Calculated properties

Crystal & Symmetry & Case & Theory & Remark & Relative energy taking the Imm2 atomic ordering with 20% unlike-species pairs as zero [meV atom⁻¹] \\
\hline
ordered AlP₀.₂As₀.₆Sb₀.₂ & C222 & C2 order with 40% unlike pairs & GFN1-xTB (tight binding) & doubtful: a label or description may not fit the structure that was computed & -1.791 \\